Computed values

Cd2NF in R-3m by DFT-PBEsol -> density of states within about 0.2 eV of the Fermi level 0.159 states/eV per atom, mean Fermi velocity 2.312 10⁵ m/s
MoReS4 in Pm, sheet, 2 layers by rev-vdW-DF2 -> work function 4.59 eV
MnFeGe2 in P21, (100) surface, 13.9 Å film by DFT-PBE -> net magnetic moment 0.91 μB per atom
SnHfO4 in Cmmm, (010) face, 10.2-Å-thick slab by SevenNet-l3i5 (machine-learned potential) -> surface energy 1.22 J/m²